Simulation summary

hexagonal ZrSiC2(10-10) surface [#186] (slab thickness = 14.2 Å) was studied in LDA, where its electron affinity equals 3.3 eV. The (010) surface of GeSiO4 [Pmn21] (8.7 Å film) was studied in PBEsol, where its electron affinity equals 5.2 eV. Within LDA, a sheet of LiO4I [I41/a] (5 layers) is found to have an electron affinity of 7.2 eV. orthorhombic RbAuS(100) surface [#63] (slab thickness = 6.6 Å) was studied in PBEsol+D3(BJ), where its electron affinity equals 2.4 eV. Within HSEsol, rhombohedral CsNaF2(11-20) surface [#166] (slab thickness = 3.8 Å) is found to have an electron affinity of 0.9 eV. A two-dimensional crystal of monoclinic WMo3S8 [#6] (1-layer) was studied in r2SCAN, where its electron affinity equals 4.1 eV. Within PBE, tetragonal NaAlGe(100) surface [#129] (slab thickness = 4.2 Å) is found to have an electron affinity of 3.0 eV. The (010) surface of Al3PAs2 [Cc] (6.0 Å film) was studied in revPBE, where its electron affinity equals 5.0 eV.